According to HSE06, CrPt in Pmma, orthorhombic (constrained to the VPt lattice) has a theoretical electronic band gap of 0.00 eV.
According to HSE06, Na2SnBrI3 in I4mm, tetragonal (at p = 6 GPa) has a theoretical electronic band gap of 0.33 eV.
According to HSE06, BaCaCuZn4Ge3 in P-4m2 has a theoretical electronic band gap of 0.00 eV.
According to r2SCAN+D3(BJ), VTaCTe2 in P3m1, trigonal has a theoretical electronic band gap of 0.00 eV.
According to LDA, Fe13Ge3 in Pm-3m, cubic ([110] axis strained uniaxially by +1.5%) has a theoretical electronic band gap of 0.00 eV.
According to HSE06, Nb3SnGe5 in C2, monoclinic (constrained to the V3SnGe5 lattice) has a theoretical electronic band gap of 0.00 eV.
At the HSEsol+SOC level, HfMo5 in Cmmm, orthorhombic shows a theoretical electronic band gap of 0.00 eV.
According to CAM-B3LYP, CaTiP2O8 in C2/m, monoclinic (+3.6% isotropic strain within the (100) plane) has a theoretical electronic band gap of 7.17 eV.
According to HISS, C5H5NTe3 in P-1 has a theoretical electronic band gap of 0.80 eV.
According to vdW-DF3-opt1, WPt5 in P4/mmm (at 5 GPa) has a theoretical electronic band gap of 0.00 eV.
According to HISS, TiNb2WCo2 in I4mm, tetragonal (+1.5% isotropic strain within the (001) plane) has a theoretical electronic band gap of 0.00 eV.
At the B3LYP level, AuCl3 in P21/c shows a theoretical electronic band gap of 2.75 eV.
According to HSE06, LaPtSbO6 in P-31c has a theoretical electronic band gap of 4.24 eV.
According to r2SCAN0, double perovskite Ba2YSbO6 in Fm-3m, cubic has a theoretical electronic band gap of 6.99 eV.
According to SCAN0, ZrSnS4 in P-4m2, tetragonal has a theoretical electronic band gap of 2.65 eV.
At the revTPSS level, Mn2Pd12BiSb in I4/mmm, tetragonal (spin polarisation off) shows a theoretical electronic band gap of 0.00 eV.